Calculations on trigonal SrRuIrO6 [P312] with SevenNet-l3i5 (machine-learned potential) yield a C44 of 26.02 GPa, a VRH Poisson's ratio of 0.341, a longitudinal acoustic velocity (polycrystalline average) of 4.457 km/s, a S-wave velocity of the polycrystalline material of 2.191 km/s and an elastic-constant Debye temperature TD of 301.7 K.
Calculations on hexagonal CaIrAs [P-6m2] with SevenNet-l3i5 (machine-learned potential) yield a C44 of 22.28 GPa, a VRH Poisson's ratio of 0.382, a longitudinal acoustic velocity (polycrystalline average) of 3.502 km/s, a S-wave velocity of the polycrystalline material of 1.531 km/s and an elastic-constant Debye temperature TD of 185.5 K.